Simulation summary

| Crystal | Space group | Theory | Bulk modulus K [GPa] |
|---|---|---|---|
| BeCo2Hf | Fm-3m | DFT (r2SCAN) | 139 |
| Bi2Cd5O8 | I4/mmm | DFT (r2SCAN) | 130 |
| AgTh2NaSb2O2 | P-4m2 | DFT (r2SCAN) | 85 |
| Co9Ta2Ti | P-3m1 | DFT (r2SCAN) | 233 |